{"compound": "tetragonal manganese mononitride", "method": "r2SCAN+rVV10", "net spin moment [μB per atom]": 0.0}
{"compound": "CrTiAs2", "space_group": "P-3m1", "system": "in the CrHfAs2 lattice", "method": "GGA-PBEsol", "net spin moment [μB per atom]": 0.0}
{"compound": "ordered RuNiGe0.5Si0.5", "space_group": "P4mm", "method": "HSE06 hybrid DFT", "net spin moment [μB per atom]": 0.6}
{"compound": "MnCo2Ge", "space_group": "Fm-3m", "system": "+1.6% uniaxial strain along [111], other dimensions held", "method": "LAK", "net spin moment [μB per atom]": 1.3, "measured": "unstrained MnCo2Ge (Fm-3m): saturation moment per atom 1.33 μB (bulk)"}
{"compound": "ScCo4Au", "space_group": "F-43m", "method": "WC", "net spin moment [μB per atom]": 0.9}
{"compound": "Sc3CoIn2", "space_group": "P4/mmm", "system": "-2.4% biaxial strain parallel to (110)", "method": "GGA-PBEsol", "net spin moment [μB per atom]": 0.1}
{"compound": "Sr2Cr3As2O2", "space_group": "I-4m2", "system": "pressure: 4 GPa", "method": "HISS", "net spin moment [μB per atom]": 0.3}
{"compound": "NiGa2S4 (nickel thiogallate)", "space_group": "C2/m", "method": "HSE12", "net spin moment [μB per atom]": 0.0}
{"compound": "MoMn3Ge2C2", "space_group": "P3m1", "method": "r2SCAN meta-GGA", "net spin moment [μB per atom]": 0.8}
{"compound": "2H-VTe2", "space_group": "P63/mmc", "method": "HSE06 hybrid DFT", "net spin moment [μB per atom]": 0.4}
{"compound": "V4SnTe8", "space_group": "F-43m", "method": "DFT-LDA", "net spin moment [μB per atom]": 0.3}
{"compound": "TiTe3 (titanium tritelluride)", "space_group": "P4/mmm", "method": "GGA-PBEsol", "net spin moment [μB per atom]": 0.5}
{"compound": "ZrIrPtNi", "space_group": "Pmmm", "method": "r2SCAN+SOC", "net spin moment [μB per atom]": 0.2}
{"compound": "L12 PtNi3", "space_group": "Pm-3m", "method": "WC", "net spin moment [μB per atom]": 0.6, "measured": "saturation moment per atom 0.415 μB (Cu3Au type, 0 K, ordered state)"}
{"compound": "D019 WCo3", "space_group": "P6_3/mmc", "method": "BEEF-vdW", "net spin moment [μB per atom]": 0.2}
{"compound": "full-Heusler Co2MnGa", "system": "+2% biaxial strain parallel to (111), zero out-of-plane strain", "method": "TPSS", "net spin moment [μB per atom]": 1.0, "measured": "unstrained Co2MnGa (Fm-3m): saturation moment per atom 1.02 μB"}
{"compound": "MnGa4", "space_group": "Im-3m", "system": "at 4 GPa", "method": "HSE06 hybrid DFT", "net spin moment [μB per atom]": 0.0}
{"compound": "KTiF2Br2", "space_group": "P4/mmm", "method": "DFT-LDA", "net spin moment [μB per atom]": 0.2}
{"compound": "ZrMn2O6", "space_group": "P-31m", "system": "pressure: 5 GPa", "method": "r2SCAN+rVV10", "remark": "not the ground state", "net spin moment [μB per atom]": 0.7}
{"compound": "Co5IrNi3", "space_group": "P31m", "method": "AM05", "net spin moment [μB per atom]": 1.1}
{"compound": "Mn3ZnC", "space_group": "Pm-3m", "system": "-2.4% biaxial strain parallel to (110)", "method": "MS-B86bl", "net spin moment [μB per atom]": 1.8, "measured": "unstrained Mn3ZnC (cubic perovskite, Pm-3m): saturation moment per atom 0.942 μB (ferromagnetic cubic phase, extrapolated from 231 K)"}
{"compound": "TiTaCd2", "space_group": "P4/mmm", "method": "r2SCAN meta-GGA", "net spin moment [μB per atom]": 0.3}
{"compound": "TiPt2Se4Te2", "space_group": "P-3m1", "system": "uniaxially strained by +2% along [11-20]", "method": "v2-sregTM", "net spin moment [μB per atom]": 0.0}
{"compound": "ordered YFe2Si0.5Ge1.5", "space_group": "Amm2", "method": "r2SCAN+SOC", "net spin moment [μB per atom]": 0.9}
{"compound": "NiCoS2", "space_group": "P-4m2", "system": "uniaxially strained by +1% along [100]", "method": "HSE06 hybrid DFT", "net spin moment [μB per atom]": 0.2}
{"compound": "NiAl7", "space_group": "Fm-3m", "system": "on the lattice of TiAl7", "method": "DFT-LDA", "net spin moment [μB per atom]": 0.0}
{"compound": "tetragonal copper nitroprusside (FeCuC5N6O)", "system": "-1.2% biaxial strain parallel to (001)", "method": "DSH", "net spin moment [μB per atom]": 0.1}
{"compound": "TiRhNi2", "space_group": "I4/mmm", "system": "on the lattice of TiRhCu2", "method": "SCAN+rVV10", "net spin moment [μB per atom]": 0.3}
{"compound": "CaOsRuO6", "space_group": "P312", "method": "B3LYP", "remark": "doubtful", "net spin moment [μB per atom]": 0.0}
{"compound": "NiC2N2S2", "space_group": "P-1", "method": "MN15", "net spin moment [μB per atom]": 0.0}
{"compound": "ordered MnS0.75Te0.25", "space_group": "Cm", "system": "in the Cd4S3Te lattice", "method": "rVV10", "net spin moment [μB per atom]": 2.5}
{"compound": "Mn4FeGa", "space_group": "C2/m", "method": "r2SCAN meta-GGA", "remark": "doubtful", "net spin moment [μB per atom]": 0.1}